Calculated properties

tetragonal BaCu₂Sb₂ (P4/nmm, No. 129), r2SCAN lattice parameters and atomic positions
functional: r²SCAN + Boltzmann transport with a constant mean free path
remark: this method missed its lab check; so anisotropic that a polycrystal's value can lie far from the mean
ordinary R_H (B ∥ a, B → 0, 295 K): 7.41 ×10⁻¹⁰ m³/C
ordinary weak-field Hall coefficient at 295 K with the field along the c axis (negative for electron-like carriers): 2.19 ×10⁻¹⁰ m³/C
low-field ordinary Hall constant at 295 K, averaged over field directions (positive if hole-like): 5.67 ×10⁻¹⁰ m³/C

BaPd2As2 (P4/mmm), r2SCAN structure
functional: PBEsol + Boltzmann transport with a constant mean free path
remark: the same calculation in r2SCAN missed its lab check
ordinary R_H (B ∥ a, B → 0, 295 K): 2.33 ×10⁻¹⁰ m³/C
ordinary weak-field Hall coefficient at 295 K with the field along the c axis (negative for electron-like carriers): -0.545 ×10⁻¹⁰ m³/C
low-field ordinary Hall constant at 295 K, averaged over field directions (positive if hole-like): 1.38 ×10⁻¹⁰ m³/C

cubic Li₂AuSn (F4̄3m, No. 216), r2SCAN lattice parameters and atomic positions
functional: PBEsol + Boltzmann transport with a constant mean free path
remark: the same calculation in r2SCAN missed its lab check
low-field Hall coefficient R_0 at T = 295 K: 2.25 ×10⁻¹⁰ m³/C

bcc calcium, r2SCAN lattice parameters and atomic positions
functional: r²SCAN + Boltzmann transport with a constant relaxation time
remark: this method missed its lab check on Hall coefficients for a constant mean free path; the lattice has imaginary phonons at 295 K in one or more functionals
low-field Hall coefficient R_0 at T = 295 K: -0.649 ×10⁻¹⁰ m³/C

YZnSn2 (P4/nmm), r2SCAN structure
functional: r²SCAN + Boltzmann transport with a constant mean free path
remark: this method missed its lab check
ordinary R_H (B ∥ a, B → 0, 295 K): 3.90 ×10⁻¹⁰ m³/C
ordinary weak-field Hall coefficient at 295 K with the field along the c axis (negative for electron-like carriers): 2.29 ×10⁻¹⁰ m³/C
low-field ordinary Hall constant at 295 K, averaged over field directions (positive if hole-like): 3.36 ×10⁻¹⁰ m³/C

monoclinic Nb₂Te₃ (C2/m, No. 12), crystal structure from r²SCAN, cell edges b, c, a in order of increasing length
functional: HSE06 + Boltzmann transport with a constant mean free path
remark: the same calculation in r2SCAN missed its lab check; without dispersion, so weakly bound layers or chains may lie too far apart; the mean Hall coefficient's sign depends on the scattering that is assumed; so anisotropic that a polycrystal's value can lie far from the mean
low-field ordinary Hall constant at 295 K, averaged over field directions (positive if hole-like): -6.02 ×10⁻¹⁰ m³/C

tetragonal Ti₂Rh (I4/mmm, No. 139), r2SCAN lattice parameters and atomic positions
functional: r²SCAN+SOC + Boltzmann transport with a constant relaxation time
remark: the same calculation in r2SCAN missed its lab check on Hall coefficients for a constant mean free path
ordinary R_H (B ∥ a, B → 0, 295 K): -0.607 ×10⁻¹⁰ m³/C
ordinary weak-field Hall coefficient at 295 K with the field along the c axis (negative for electron-like carriers): 4.43 ×10⁻¹⁰ m³/C
low-field ordinary Hall constant at 295 K, averaged over field directions (positive if hole-like): 1.07 ×10⁻¹⁰ m³/C

orthorhombic Sc₃Ni₄Ge₄ (Immm, No. 71), r2SCAN-optimized geometry with lattice parameters a < b < c
functional: LAK + Boltzmann transport with a constant relaxation time
remark: the same calculation in r2SCAN missed its lab check on Hall coefficients for a constant mean free path
ordinary R_H (B ∥ a, B → 0, 295 K): 4.46 ×10⁻¹⁰ m³/C
ordinary low-field Hall coefficient R_H for B ∥ b at 295 K (negative for electrons): 2.45 ×10⁻¹⁰ m³/C
ordinary weak-field Hall coefficient at 295 K with the field along the c axis (negative for electron-like carriers): 2.36 ×10⁻¹⁰ m³/C
low-field ordinary Hall constant at 295 K, averaged over field directions (positive if hole-like): 3.09 ×10⁻¹⁰ m³/C

monoclinic Cu₅Sn₂Te₇ (C2, No. 5), crystal structure from r²SCAN, cell edges b, c, a in order of increasing length
functional: PBEsol + Boltzmann transport with a constant mean free path
remark: the same calculation in r2SCAN missed its lab check; without dispersion, so weakly bound layers or chains may lie too far apart
low-field ordinary Hall constant at 295 K, averaged over field directions (positive if hole-like): 15.2 ×10⁻¹⁰ m³/C

D024 ZrPd₃, r2SCAN lattice parameters and atomic positions
functional: HSE06 + Boltzmann transport with a constant relaxation time
remark: the same calculation in r2SCAN missed its lab check on Hall coefficients for a constant mean free path; a component's sign depends on the scattering that is assumed
ordinary R_H (B ∥ a, B → 0, 295 K): 8.15 ×10⁻¹⁰ m³/C
ordinary weak-field Hall coefficient at 295 K with the field along the c axis (negative for electron-like carriers): 24.3 ×10⁻¹⁰ m³/C
low-field ordinary Hall constant at 295 K, averaged over field directions (positive if hole-like): 13.5 ×10⁻¹⁰ m³/C

ScOsGe (P-62m), r2SCAN structure
functional: HSE06 + Boltzmann transport with a constant mean free path
remark: the same calculation in r2SCAN missed its lab check; a component's sign depends on the scattering that is assumed; may not be converged; so anisotropic that a polycrystal's value can lie far from the mean; numerically unsure, as it hardly conducts in one direction
ordinary R_H (B ∥ a, B → 0, 295 K): -0.626 ×10⁻¹⁰ m³/C
ordinary weak-field Hall coefficient at 295 K with the field along the c axis (negative for electron-like carriers): 67.3 ×10⁻¹⁰ m³/C
low-field ordinary Hall constant at 295 K, averaged over field directions (positive if hole-like): 22.0 ×10⁻¹⁰ m³/C

rhombohedral ScHCl (R3̄m, No. 166), r2SCAN lattice parameters and atomic positions
functional: PBEsol + Boltzmann transport with a constant mean free path
remark: the same calculation in r2SCAN missed its lab check; without dispersion, so weakly bound layers or chains may lie too far apart; a component's sign depends on the scattering that is assumed; so anisotropic that a polycrystal's value can lie far from the mean; numerically unsure, as it hardly conducts in one direction
ordinary R_H (B ∥ a, B → 0, 295 K): -60.1 ×10⁻¹⁰ m³/C
ordinary weak-field Hall coefficient at 295 K with the field along the c axis (negative for electron-like carriers): -18.8 ×10⁻¹⁰ m³/C
low-field ordinary Hall constant at 295 K, averaged over field directions (positive if hole-like): -46.3 ×10⁻¹⁰ m³/C

hexagonal LiCu₂Sn (P6₃/mmc, No. 194), r2SCAN lattice parameters and atomic positions
functional: r²SCAN + Boltzmann transport with a constant relaxation time
remark: this method missed its lab check on Hall coefficients for a constant mean free path
ordinary R_H (B ∥ a, B → 0, 295 K): 1.59 ×10⁻¹⁰ m³/C
ordinary weak-field Hall coefficient at 295 K with the field along the c axis (negative for electron-like carriers): 4.30 ×10⁻¹⁰ m³/C
low-field ordinary Hall constant at 295 K, averaged over field directions (positive if hole-like): 2.49 ×10⁻¹⁰ m³/C

hexagonal La₂B₃Br (P6̄m2, No. 187), r2SCAN lattice parameters and atomic positions
functional: LAK + Boltzmann transport with a constant relaxation time
remark: the same calculation in r2SCAN missed its lab check on Hall coefficients for a constant mean free path; the mean Hall coefficient's sign depends on the scattering that is assumed
ordinary R_H (B ∥ a, B → 0, 295 K): 4.22 ×10⁻¹⁰ m³/C
ordinary weak-field Hall coefficient at 295 K with the field along the c axis (negative for electron-like carriers): 31.5 ×10⁻¹⁰ m³/C
low-field ordinary Hall constant at 295 K, averaged over field directions (positive if hole-like): 13.3 ×10⁻¹⁰ m³/C

tetragonal Hf₃Si₂ (P4/mbm, No. 127), r2SCAN lattice parameters and atomic positions
functional: PBEsol + Boltzmann transport with a constant relaxation time
remark: the same calculation in r2SCAN missed its lab check on Hall coefficients for a constant mean free path; a component's sign depends on the scattering that is assumed
ordinary R_H (B ∥ a, B → 0, 295 K): 0.177 ×10⁻¹⁰ m³/C
ordinary weak-field Hall coefficient at 295 K with the field along the c axis (negative for electron-like carriers): 1.73 ×10⁻¹⁰ m³/C
low-field ordinary Hall constant at 295 K, averaged over field directions (positive if hole-like): 0.694 ×10⁻¹⁰ m³/C

hexagonal HfBeSi (P6₃/mmc, No. 194), r2SCAN lattice parameters and atomic positions
functional: PBEsol + Boltzmann transport with a constant relaxation time
remark: the same calculation in r2SCAN missed its lab check on Hall coefficients for a constant mean free path; a component's sign depends on the scattering that is assumed
ordinary R_H (B ∥ a, B → 0, 295 K): -5.71 ×10⁻¹⁰ m³/C
ordinary weak-field Hall coefficient at 295 K with the field along the c axis (negative for electron-like carriers): -28.6 ×10⁻¹⁰ m³/C
low-field ordinary Hall constant at 295 K, averaged over field directions (positive if hole-like): -13.3 ×10⁻¹⁰ m³/C

cubic Au₃Cd (Pm3̄m, No. 221)
functional: RPBE + Boltzmann transport with electron-phonon scattering
remark: the same calculation in r2SCAN missed its lab check on Hall coefficients for a constant mean free path
low-field Hall coefficient R_0 at T = 295 K: -0.555 ×10⁻¹⁰ m³/C
Hall mobility limited by electron-phonon scattering at T = 295 K: 7.7 cm2/V·s

Ca5Au3 (I4/mcm), r2SCAN structure
functional: LAK + Boltzmann transport with a constant relaxation time
remark: the same calculation in r2SCAN missed its lab check on Hall coefficients for a constant mean free path; a component's sign depends on the scattering that is assumed
ordinary R_H (B ∥ a, B → 0, 295 K): -10.3 ×10⁻¹⁰ m³/C
ordinary weak-field Hall coefficient at 295 K with the field along the c axis (negative for electron-like carriers): -2.48 ×10⁻¹⁰ m³/C
low-field ordinary Hall constant at 295 K, averaged over field directions (positive if hole-like): -7.71 ×10⁻¹⁰ m³/C

orthorhombic YNiGe₂ (Cmcm, No. 63), crystal structure from r2SCAN, cell edges a, c, b in order of increasing length
functional: PBEsol + Boltzmann transport with a constant relaxation time
remark: the same calculation in r2SCAN missed its lab check on Hall coefficients for a constant mean free path; a component's sign depends on the scattering that is assumed
ordinary R_H (B ∥ a, B → 0, 295 K): 4.93 ×10⁻¹⁰ m³/C
ordinary low-field Hall coefficient R_H for B ∥ b at 295 K (negative for electrons): -0.086 ×10⁻¹⁰ m³/C
ordinary weak-field Hall coefficient at 295 K with the field along the c axis (negative for electron-like carriers): 1.35 ×10⁻¹⁰ m³/C
low-field ordinary Hall constant at 295 K, averaged over field directions (positive if hole-like): 2.06 ×10⁻¹⁰ m³/C

pyrite copper disulfide, r2SCAN lattice parameters and atomic positions
functional: LAK + Boltzmann transport with a constant mean free path
remark: the same calculation in r2SCAN missed its lab check
low-field Hall coefficient R_0 at T = 295 K: 1.96 ×10⁻¹⁰ m³/C

filled skutterudite BaRu₄Sb₁₂, r2SCAN lattice parameters and atomic positions
functional: r²SCAN + Boltzmann transport with a constant relaxation time
remark: this method missed its lab check on Hall coefficients for a constant mean free path; the mean Hall coefficient's sign depends on the scattering that is assumed
low-field Hall coefficient R_0 at T = 295 K: -2.01 ×10⁻¹⁰ m³/C

SrIn3 (P63/mmc), r2SCAN structure
functional: r²SCAN + Boltzmann transport with a constant mean free path
remark: this method missed its lab check
ordinary R_H (B ∥ a, B → 0, 295 K): 1.98 ×10⁻¹⁰ m³/C
ordinary weak-field Hall coefficient at 295 K with the field along the c axis (negative for electron-like carriers): 7.57 ×10⁻¹⁰ m³/C
low-field ordinary Hall constant at 295 K, averaged over field directions (positive if hole-like): 3.84 ×10⁻¹⁰ m³/C

hexagonal Re₃N (P6̄m2, No. 187), r2SCAN lattice parameters and atomic positions
functional: HSE06 + Boltzmann transport with a constant mean free path
remark: the same calculation in r2SCAN missed its lab check
ordinary R_H (B ∥ a, B → 0, 295 K): 0.145 ×10⁻¹⁰ m³/C
ordinary weak-field Hall coefficient at 295 K with the field along the c axis (negative for electron-like carriers): -1.98 ×10⁻¹⁰ m³/C
low-field ordinary Hall constant at 295 K, averaged over field directions (positive if hole-like): -0.563 ×10⁻¹⁰ m³/C

monoclinic LaPt₂Ge₂ (P2₁/c, No. 14), crystal structure from r²SCAN, cell edges b, c, a in order of increasing length
functional: r²SCAN+SOC + Boltzmann transport with a constant mean free path
remark: the same calculation in r2SCAN missed its lab check; so anisotropic that a polycrystal's value can lie far from the mean
low-field ordinary Hall constant at 295 K, averaged over field directions (positive if hole-like): -0.703 ×10⁻¹⁰ m³/C